Computed values

## cubic Fe6ZnInN2 [Fm-3m], neutral Fe_{In} defect, 40-atom simulation cell
PBEsol results
D(E) averaged from about 0.4 eV below to about 0.4 eV above E_F: 1.026 states/eV per atom
spin polarisation in the vicinity of the Fermi level: -24.37 %
total magnetization of the cell: 42.54 μ_B
max. atomic spin moment m_s: 2.985 μ_B